r2SCAN+SOC run on MoPd7(100) surface (I4/mmm, #139), 3.9 Å thick film finished: density of states within about 0.2 eV of the Fermi level = 0.838 states/eV per atom